{"compound": "NaSc2I6", "space_group": "P312", "method": "r²SCAN+rVV10", "theoretical density [g/cm3]": 4.39, "E_coh [eV atom⁻¹]": 3.45}
{"compound": "Li2PmZn4", "space_group": "I4/mmm", "method": "r2SCAN meta-GGA", "theoretical density [g/cm3]": 5.82, "energy relative to the most stable decomposition products [meV/atom]": -3, "density of states at the Fermi level [per eV per atom]": 0.42}
{"compound": "ordered Cs0.5K1.5Se", "space_group": "P-3m1", "method": "r2SCAN meta-GGA", "theoretical density [g/cm3]": 2.75, "energy relative to the most stable decomposition products [meV/atom]": 34, "E_coh [eV atom⁻¹]": 2.65}
{"compound": "BeAl2S4", "space_group": "Fd-3m", "method": "r²SCAN+rVV10", "theoretical density [g/cm3]": 2.78, "energy relative to the most stable decomposition products [meV/atom]": 4, "E_coh [eV atom⁻¹]": 4.63}
{"compound": "TlS", "space_group": "Pna21", "experiment": "TlS (tetragonal, I4/mcm): density = 7.62 g/cm³", "method": "r2SCAN meta-GGA", "theoretical density [g/cm3]": 6.69, "energy relative to the most stable decomposition products [meV/atom]": 46, "E_coh [eV atom⁻¹]": 2.81}
{"compound": "MnSeO3", "space_group": "Pnma", "method": "r²SCAN+U", "theoretical density [g/cm3]": 4.87, "energy relative to the most stable decomposition products [meV/atom]": 10}
{"compound": "Na2GeS3", "space_group": "Cc", "experiment": "Na2GeS3 (monoclinic, P21/c): density = 2.6 g/cm³ (calculated from lattice parameters, X-ray)", "method": "r²SCAN+rVV10", "theoretical density [g/cm3]": 2.45, "energy relative to the most stable decomposition products [meV/atom]": 49, "E_coh [eV atom⁻¹]": 3.54}
{"compound": "NaCuS", "space_group": "P4/nmm", "method": "optB88-vdW", "theoretical density [g/cm3]": 3.89}
{"compound": "Li3AsO4", "space_group": "Pmn21", "experiment": "density = 3.07 g/cm³ (orthorhombic, 288 K)", "method": "DFT (PBE)", "theoretical density [g/cm3]": 3.07, "energy relative to the most stable decomposition products [meV/atom]": -134, "E_coh [eV atom⁻¹]": 4.47}
{"compound": "LaYIr4", "space_group": "F-43m", "method": "r2SCAN meta-GGA", "theoretical density [g/cm3]": 14.92, "E_coh [eV atom⁻¹]": 6.89, "density of states at the Fermi level [per eV per atom]": 0.40}
{"compound": "Ni2GaAlSn", "space_group": "P3m1", "method": "DFT (PBE)", "theoretical density [g/cm3]": 7.17, "energy relative to the most stable decomposition products [meV/atom]": 65, "E_coh [eV atom⁻¹]": 4.11, "density of states at the Fermi level [per eV per atom]": 0.24}
{"compound": "ordered Hf0.5Zr0.5N", "space_group": "P6_3/mmc", "system": "spin-unpolarized", "method": "r2SCAN meta-GGA", "theoretical density [g/cm3]": 10.45, "E_coh [eV atom⁻¹]": 7.32, "density of states at the Fermi level [per eV per atom]": 0.15}
{"compound": "Fe2Hf5O13", "space_group": "Cm", "method": "DFT (PBE)", "theoretical density [g/cm3]": 7.31, "energy relative to the most stable decomposition products [meV/atom]": 72, "E_coh [eV atom⁻¹]": 6.97}
{"compound": "(C4H8S2)(Br2)", "space_group": "C2/m", "method": "r²SCAN+D4", "theoretical density [g/cm3]": 2.11, "energy relative to the most stable decomposition products [meV/atom]": 77}
{"compound": "KO3", "space_group": "I4/mcm", "method": "DFT (PBEsol)", "theoretical density [g/cm3]": 2.19}
{"compound": "HfMnAs", "space_group": "Pnma", "method": "r2SCAN meta-GGA", "theoretical density [g/cm3]": 10.71, "E_coh [eV atom⁻¹]": 4.92, "density of states at the Fermi level [per eV per atom]": 0.56}